Computed values

ωB97M-V//PBE0-D3(BJ) predicts that the gas-phase reaction SiH(NMe2)3 + HF → SiHF(NMe2)2 + HNMe2 (remark: not checked against measurements) has an enthalpy change of the reaction at 298 K of -88.8 kJ/mol, a reaction Gibbs energy, ΔrG, at T = 298 K and p = 1 bar of -100 kJ/mol, a reaction Gibbs energy, ΔrG, at T = 500 K and p = 1 bar of -108 kJ/mol and a reaction Gibbs energy, ΔrG, at T = 700 K and p = 1 bar of -116 kJ/mol. optB88-vdW//rev-vdW-DF2 gives the reaction OH* → H* + O* on Si-terminated tetragonal MoSi2(112) precovered with 14.5 O per nm² (1.24 nm² of surface per periodic cell) (remark: the same calculation in rev-vdW-DF2 missed its lab check on clean surfaces' barriers; the surface itself rearranges; the layer rearranges into a lower form than its reference; the layer has a lower arrangement that the search missed; counts from the reactant's rearranged layer; the top may be too high, as its layer is in a higher form than the reactant's; may include a further rebuilding of the surface) a forward barrier Ea,fwd, referenced to the adsorbed reactant of 1.28 eV. r2SCAN with semicore states gives an O atom (bonded to 1 In, 1 Ga and 2 Zn at 1.89 to 2.17 Å) in low-density amorphous InGaZnO4 (5.53 g/cm³) (no defects, quench #3) (remark: such values missed their lab check; a learned potential made the glass) a ¹⁷O QCC (C_Q) of 2.54 MHz. HSE06 predicts that a Pd_i center in α-Si3N4 [P31c] (remark: a lower state may be missing; this method missed its lab check on levels) has a free-to-bound emission linewidth at room temperature (electron capture in charge state +1) of 0.62 eV. HSE06-D3(BJ)//r2SCAN+rVV10 predicts that the etch reaction SrF2(s) + C2H6(g) → SrF(C2H5)(g) + HF(g) of bulk SrF2 [Fm-3m] (remark: only r2SCAN+rVV10 has a lab check's verdict) has an energy of the overall reaction per atom removed of 7.40 eV. RPBE gives a 6-atom Au cluster on Ag(111) (lowest form found, unreacted with the surface) (remark: the same calculation in r2SCAN+rVV10 missed its lab check; a larger cell may hold a lower, longer shape) an island binding energy per atom with respect to well-separated adatoms (> 0 if bound) of 0.11 eV, an energy required to detach a single atom from the cluster onto the bare surface as an isolated adatom of 0.23 eV, an E_f/atom, referenced to the bulk metal of 0.22 eV, an average binding energy per atom of the supported cluster, free-atom reference (positive = bound) of 2.24 eV, a fragmentation energy, N → 4 + 2 atoms, both fragments adsorbed of 0.43 eV and a fragmentation energy, N → 3 + 3 atoms, both fragments adsorbed of 0.24 eV. rev-vdW-DF2 predicts that CH3I adsorbed on Mo(321) has a change in zero-point energy upon adsorption of 0 eV, an adsorbate net charge from Bader charge analysis of -0.06 e, a ΔΦ upon adsorption (1 adsorbate per 1.11 nm²) of -0.63 eV and a highest harmonic vibrational frequency of the adsorbate of 3108 cm⁻¹. RPBE ΔSCF on r2SCAN+rVV10 geometries predicts that a C atom (in CH; bonded to H, and to O and Ir of the surface) of reacted CH2 (split into CH (on Ir and O) and H (on Ir)) on (2×2)-O_fcc/Ir(111) at θ_O = 0.25 (areal coverage of 0.98 per square nanometer) (remark: not checked against measurements; other products may be lower) has a C 1s binding energy shift relative to C bonded to 4 H in gas-phase CH4, with the work function of the adsorbate-free surface added of -0.24 eV.